## Eu2AlSbO7 (Imma, orthorhombic)
r²SCAN results
absolute value of the nuclear quadrupole coupling constant of antimony: 164 MHz
maximum antimony nuclear quadrupole resonance (NQR) frequency: 48.9 MHz

## Rb2Al2P2O (C2/m, monoclinic)
r²SCAN results
absolute value of the nuclear quadrupole coupling constant of oxygen: 2.94 MHz
maximum oxygen nuclear quadrupole resonance (NQR) frequency: 0.853 MHz